First-principles data

Within GAM, a neutral H interstitial in Zr7C2N5 (space group C2/m) (42-atom cell) is found to have a DOS within ~0.4 eV of E_F of 0.292 states/eV per atom. Within r2SCAN meta-GGA, a neutral vacancy on the aluminum sublattice (V_Al) (5-fold site) in SrPtAl6 (space group P4/mmm) (32-atom cell) is found to have a DOS within ~0.4 eV of E_F of 0.306 states/eV per atom. A neutral vacancy on the gallium sublattice (V_Ga) in Sc4Ru2NiGa (space group R-3m) (32-atom cell) was studied in DFT-LDA, where its DOS within ~0.4 eV of E_F equals 0.560 states/eV per atom. Within HSE06 hybrid DFT, a neutral In-on-Y antisite (next to 2 In and 4 Se) in Y5InSe4 (space group I4/m) (30-atom cell) is found to have a DOS within ~0.4 eV of E_F of 0.303 states/eV per atom.